Computed values

[a mean-field microkinetic model on optB88-vdW//rev-vdW-DF2 (worse than guessing on published processes)] thermal MoBr4–SiH3CH3 ALD cycle for MoSi2 on the Mo/Si-terminated (110) face of tetragonal MoSi2, doses: 10 Pa for 2 s then 100 Pa for 10 s, with 5 s purges (remark: this model missed its lab check; growth from the precursor alone may be false; saturation is unsure, as dense layers rebuild the surface; no growth of MoSi2, with solid C favoured; that may be false, as this functional puts deposition too far uphill): net Mo GPC at 400 °C = 0.00 atoms/nm², net Si GPC at 400 °C = 0.00 atoms/nm²
[a mean-field microkinetic model on RPBE//rev-vdW-DF2 (worse than guessing on published processes)] thermal ALD of Mo5Si3 on Si-terminated Mo5Si3(110) from MoOCl4, then SiHCl3, then H2, doses: 10 Pa for 2 s then 100 Pa for 10 s then 100 Pa for 10 s, with 5 s purges (remark: this model missed its lab check; some by-products' volatility is assumed; saturation is unsure, as dense layers rebuild the surface; etching; that may be false, as this functional puts deposition too far uphill; etching may be this functional's error): net Mo GPC at 300 °C = -1.1 atoms/nm², net Si GPC at 300 °C = -0.67 atoms/nm²
[a mean-field microkinetic model on RPBE//rev-vdW-DF2 (worse than guessing on published processes)] thermal ALD of Mo2N on Mo/N-terminated β-Mo2N(001) from MoCl5, then H2, then NH3, doses: 10 Pa for 2 s then 100 Pa for 10 s then 100 Pa for 10 s, with 5 s purges (remark: this model missed its lab check; the model lacks some of a nitride's states, so a lack of growth may be false; saturation is unsure, as dense layers rebuild the surface; no growth of Mo2N; that may be false, as this functional puts deposition too far uphill): net Mo GPC at 200 °C = 0.00 atoms/nm², net N GPC at 200 °C = 0.00 atoms/nm², net Mo GPC at 300 °C = 0.00 atoms/nm², net N GPC at 300 °C = 0.017 atoms/nm², net Mo GPC at 400 °C = 0.00 atoms/nm², net N GPC at 400 °C = 0.00 atoms/nm²